Simulation summary

Crystal	Theory	Remark	Activation barrier from the adsorbed reactant [eV]
the reaction CH2NH2* → CHNH2* + H* on Ni/Si-terminated NiSi(010) (axes b < a < c)	optB88-vdW//rev-vdW-DF2	the same calculation in rev-vdW-DF2 missed its lab check	1.41